Simulation summary

Zr6PtPb2 (space group P-62m, #189) by r²SCAN → cell volume per atom 22.7 Å3/atom
Li2SrSnSe4 (space group I-42m, #121) by DD-r²SCANH with spin-orbit coupling → theoretical Eg 3.15 eV
double perovskite YNMO by r²SCAN → mass density 5.97 g/cm³, E_compound − E_competing phases -41 meV/atom, cohesive energy (E_coh) 6.18 eV/atom
CaMo5O8 (space group P21/c), (011) surface by r²SCAN → ionization potential (IP) 3.75 eV
SrSc2Te4 (space group Pnma) by r²SCAN+rVV10 → total magnetic moment per atom 0.00 μ_B/atom
Hf4N (space group P-43m, #215), without spin polarization by r²SCAN → mass density 11.71 g/cm³, cohesive energy (E_coh) 6.48 eV/atom, DOS at EF 1.854 per eV per atom
Ti8C2N3 (space group R-3m) by r²SCAN → total magnetic moment per atom 0.00 μ_B/atom
KAg2Te2 (space group P2_1/m, #11) by r²SCAN+rVV10 → total magnetic moment per atom 0.00 μ_B/atom